Computed values

[evGW0@r²SCAN] Ba3OS2 (P-3m1, No. 164): calculated largest gap near EF = 3.408 eV, calculated energy gap between occupied and unoccupied states = 3.408 eV
[DD-RSH-CAM] cadmium zinc oxide CdZn5O6 (C222, No. 21), S substituting for O (next to 1 Cd and 3 Zn), 1 out of 12: calculated largest gap near EF = 2.705 eV, calculated energy gap between occupied and unoccupied states = 2.705 eV